Simulation summary

monoclinic HfO2 (P21/c), Mo on Hf's site, charge -3, spin 1/2, about C1 symmetry, nucleus: Hf with 7 O at 2.04 to 2.26 Å, 3.82 Å from the atom with the most spin by HSE06 (remark: hardly checked against measurements for such a metal; this charge is never the stable one; the isotropic part lacks core polarization) → principal component of A(¹⁷⁷Hf) with the smallest absolute value 7.80 MHz, ¹⁷⁷Hf A-tensor eigenvalue of intermediate magnitude 7.97 MHz, largest-magnitude principal value of the ¹⁷⁷Hf hyperfine tensor 9.17 MHz